Calculated properties

| Formula | Symmetry | System | Functional | Remark | Result |
|---|---|---|---|---|---|
| AlAs | F-43m | Fe on Al's site at the intrinsic stacking fault on (111), charge 0 | r²SCAN | - | local magnetic moment on Fe in the site adjacent to the fault plane 3.72 μ_B; m_Fe away from the fault (bulk-like site) 3.71 μ_B |
| CH$_3$CH(CH$_3$)CH$_3$ adsorbate on Ru/Si-terminated RuSi(110) in the CsCl structure | - | - | rev-vdW-DF2 | - | intramolecular C–C bond length of the adsorbed species 1.52 Å; d(C–H) in the adsorbate 1.14 Å |
| orthorhombic antipolar HfO$_2$ (space group No. 61, Pbca) containing barium on 3.12% of its cation sites and charge-balancing oxygen vacancies on 1.56% of its O sites | - | clamped to the polar phase's (111) plane at -1% biaxial strain, in its own lowest orientation, one quasi-random Hf31BaO63 cell | r²SCAN+rVV10 | - | V per cation 32.99 Å3; average in-plane stress (positive = tensile, negative = compressive) -2.6 GPa |
| the reaction MoCl* → Mo* + Cl* on Si-terminated tetragonal MoSi2(112) | - | - | r²SCAN+rVV10//rev-vdW-DF2 | this method puts whole depositions too far uphill | ΔE$_{rxn}$ (species adsorbed separately) 0.63 eV |
| single Ir atom on suspended 1H-MoS$_2$ monolayer with a 21.8° 5-7 tilt grain boundary having S-S bonds | - | - | rev-vdW-DF2 on r²SCAN+rVV10 geometries | not checked against measurements; the path didn't fully converge; a trap on the path costs more to leave; assumes that the spin changes freely; leaving the opening costs more | trans-sheet penetration energy barrier measured from the as-landed position 0.68 eV |
| amorphous HfO$_2$ with 6.7 OH per 100 Å² of surface | - | reaction O-H* + HfCp2Me2 → O-Hf(C5H5)Me2* + CpH (HfCp2Me2 = bis(cyclopentadienyl)dimethylhafnium) at a full inhibitor layer of bis(dimethylamino)dimethylsilane (bound by SiMe2(NMe2)2 + H* → SiC4H12N* + C2H7N; 1.7 per nm²), less one molecule per cell,, 1.19 nm² cell, gas at 10 Pa | transition-state theory on ωB97M-V//r²SCAN+rVV10 | not checked against measurements; from a constrained structure, not a true saddle; includes a rearrangement of the surface; one patch of a glass that a learned potential made; with estimated vibrations | common logarithm of the net per-site reaction rate in s⁻¹ at 150 °C, competition from other reactions ignored -15.1; common logarithm of the net per-site reaction rate in s⁻¹ at 250 °C, competition from other reactions ignored -12.2; common logarithm of the net per-site reaction rate in s⁻¹ at 350 °C, competition from other reactions ignored -10.6 |
| oxygen vacancy in amorphous mixed In–Zn oxide, metal ratio In:Zn = 1:5 | - | mean over 8 sites with 1 In + 3 Zn around the O site | HSE06 | a learned potential made the glass; not checked against measurements; the RPA puts such levels lower in energy; some of its traps are shallow in r2SCAN, and may ionise in a larger cell | +2/0 thermodynamic charge-state transition level below the conduction band minimum, one site for both charges -0.07 eV |
| α-PbO2-type TiO2 with 1 Zr for Ti in 16 formula units | - | stress-free, space group C2 | HSE06 on r²SCAN+rVV10 geometries | not checked against measurements; the α-PbO2-type cell's phonons weren't tested | calculated bandgap 4.30 eV |
| Gd in place of Hf paired with a vacancy of O at the 180° domain wall on (010) in polar orthorhombic (Pca21) HfO2 | - | with the tetragonal pattern kept and the polar layers in register, charge +1, defect at (0, 0, 0) and (0.25, -0.25, 0.25) of the non-polar parent's cell, 3-fold O site, one defect per 53 Å² of wall | HSE06 on r²SCAN+rVV10 geometries | not checked against measurements; uncorrected for its images' field, which can attract the wall; the defect changes its form as the wall passes | absolute difference in defect energy between the two domains 0.074 eV |
| monoclinic Ga$_2$O$_3$ | - | Fe$_{\mathrm{Ga}}$, octahedral Ga site, neutral, 5 unpaired electrons, averaged over directions | PBEsol (partly with r²SCAN force constants) + T-matrix and Boltzmann transport | the same calculation in r2SCAN missed its lab check; leaves out scattering by the defect's spin or reorientation; the change in the bonds probably reaches beyond the atoms calculated | lattice thermal conductivity (LTC) with 1 × 10^17 defects/cm^3 at room temperature 17.0 W/(m K); lattice thermal conductivity (LTC) with 1 × 10^18 defects/cm^3 at room temperature 17.0 W/(m K); κ$_{ph}$ (T = 300 K, n$_{def}$ = 1 × 10¹⁹ cm⁻³) 17.0 W/(m K); phonon thermal conductivity at room temperature and a defect density of 1 × 10²⁰ cm⁻³ 16.8 W/(m K); κ$_L$ at room temperature with 1 × 10²¹ defects/cm³ 15.7 W/(m K) |
| Si(100)-(2×1) with every dimer capped by one OH and one H, the OH groups aligned on one side of the row | - | C atom (bonded to H, O and 2 C) of intact adsorbed AlMe2(OiPr), coverage 0.85 per nm² | PBEsol ΔSCF on r²SCAN+rVV10 geometries | its lab check passed, but had no case like this | C 1s core-level binding energy (CLBE, from the surface's pre-adsorption vacuum level, aligned to one measured peak) 290.45 eV |
| electron-induced loss of a singly charged sulfur cation from gas-phase MoSCl$_4$ leaving neutral MoCl$_4$ and 2 free electrons | - | - | r²SCAN-D4//ωB97X-D3(BJ) | not checked against measurements | minimum energy thermochemically required for the reaction at 0 K 13.45 eV |
| Cu | #225 | Cr on Cu's site at the coherent twin boundary on (111) | RPBE on r²SCAN geometries | not checked against measurements | ΔE$_{seg}$ (site adjacent to the fault plane, nearest position, negative = segregation favored) 0.003 eV; minimum segregation energy among sites near the fault, negative if attractive -0.002 eV |
| gaseous AlF(NH2) | - | name: amidofluoroaluminium | binary-encounter-Bethe (BEB) theory on Hartree-Fock orbitals with an ωB97M-V threshold | not checked against measurements | total electron-impact ionization cross section Q$_{ion}$(10 eV) 0.237 Å²; total electron-impact ionization cross section Q$_{ion}$(12 eV) 0.601 Å²; total electron-impact ionization cross section Q$_{ion}$(15 eV) 1.21 Å²; total electron-impact ionization cross section Q$_{ion}$(20 eV) 2.37 Å²; total electron-impact ionization cross section Q$_{ion}$(30 eV) 4.22 Å²; total electron-impact ionization cross section Q$_{ion}$(50 eV) 5.76 Å² |
| Ir | - | H$_{\mathrm{i}}$, in the lowest form on its migration path | PBEsol | this method missed its lab check | relaxation volume 2.6 Å3 |
| ordered Hf$_{0.5}$Zr$_{0.5}$O$_2$ | #7 | C$_{\mathrm{O}}$, polar orthorhombic phase, Hf and Zr in alternate (001) planes, charge +1, spin 1/2, on the O site with 2 Hf and 2 Zr at a mean 2.19 Å, about C1 symmetry, nucleus: O with 2 Zr at 2.04 to 2.18 Å and 1 Hf at 2.10 Å, 2.72 Å from the atom with the most spin | r²SCAN on HSE06 geometries | this charge is never the stable one; in a test radical the isotropic part was over 25% off the all-electron value | ¹⁷O A$_{iso}$ -12.5 MHz; electron–nuclear dipolar coupling constant T for ¹⁷O (A∥ = A$_{iso}$ + 2T) -5.26 MHz |
| gaseous SF5Cl | - | name: chloropentafluorosulfur | ωB97X-D3(BJ) | - | ZPE 0.527 eV; lowest harmonic frequency 269 cm^-1; highest harmonic vibrational frequency 928 cm^-1 |
| CHNH on Si-terminated RhSi(011) in the MnP structure, indexed with b < a < c | - | - | RPBE//rev-vdW-DF2 | the same calculation in rev-vdW-DF2 missed its lab check | reaction energy to form it from the gases CH$_4$, NH$_3$ and H$_2$ 1.99 eV |
| gas-phase reaction HfCp2Me2 + NH3 → HfCpMe2(NH2) + CpH | - | - | transition-state theory on PBE0-D3(BJ) | not checked against measurements; the barrier from the reactants' complex may be much higher | log10(k$_{obs}$/s⁻¹) under pseudo-first-order conditions, 100 Pa co-reactant, 200 °C -11.6; log10(k$_{obs}$/s⁻¹) under pseudo-first-order conditions, 100 Pa co-reactant, 300 °C -9.1; log10(k$_{obs}$/s⁻¹) under pseudo-first-order conditions, 100 Pa co-reactant, 400 °C -7.3 |
| dissociative attachment process e + CBr$_2$I$_2$ → Br⁻ + CBrI$_2$ in the gas phase | - | - | PBE0-D3(BJ)//ωB97X-D3(BJ) | not checked against measurements | minimum energy thermochemically required for the reaction at 0 K -1.15 eV |
| the reaction Al(iPr-amd)I2* → AlI2* + iPr-amd* on Al-terminated θ-CuAl2(001) | - | iPr-amd: N,N'-diisopropylacetamidinate | harmonic transition-state theory on rev-vdW-DF2 | this method missed its lab check on barriers; the saddle has no imaginary mode on a rigid slab; the surface itself rearranges; further bonds break past the saddle | log10 k$_{fwd}$ (s⁻¹) at 200 °C 0.8; log10 k$_{fwd}$ (s⁻¹) at 300 °C 3.0; log10 k$_{fwd}$ (s⁻¹) at 400 °C 4.6; log10 of the reverse rate coefficient in s⁻¹ per surface site at 300 °C, for unit coverages of the reacting species -2.1; log10 of the reactive sticking probability at 300 °C -6.6 |
| a-In–Ga–Zn–O with cation ratio In:Ga:Zn = 2:1:1 | - | O atom (bonded to 2 In and 2 Zn; to 2 In and 1 Zn without the defect; 2.93 Å from the defect) at interstitial H (charge -1; as H on metal; nearest metals Ga at 1.6 Å, Zn at 2.4 Å, In at 2.7 Å, In at 3.3 Å and In at 3.3 Å) | HSE06 on r²SCAN geometries | such values missed their lab check; a learned potential made the glass; usually not the lowest form at this charge | electric quadrupole coupling constant C_Q of the O-17 nucleus 3.79 MHz |
| alpha-quartz SiO2 | P3221 | C on O's site, charge -2 | r²SCAN | such values missed their lab check; the frozen core may make Si's shifts 10 to 20% too large | initial-state Si 2p core-level binding energy shift relative to the pristine crystal for an atom 0.2 Å from the defect center -2.63 eV; initial-state Si 2p core-level binding energy shift relative to the pristine crystal for an atom 2.8 Å from the defect center -1.77 eV; initial-state Si 2p core-level binding-energy shift relative to the perfect crystal (single atom 2.9 Å from the defect center, lower value of the 2 inequivalent sites at that distance) -2.50 eV; initial-state Si 2p core-level binding energy shift relative to the pristine crystal for an atom 2.9 Å from the defect center (higher value of 2 inequivalent site types at that distance) -2.40 eV; initial-state Si 2p core-level binding energy shift relative to the pristine crystal for an atom 4.5 Å from the defect center -3.20 eV |
| electron-impact ion-pair formation from gas-phase Ir(PH$_3$) giving PH$_3$⁺ + Ir⁻ | - | - | B2GP-PLYP-D3(BJ)//ωB97X-D3(BJ) | not checked against measurements | minimum energy thermochemically required for the reaction at 0 K 10.51 eV |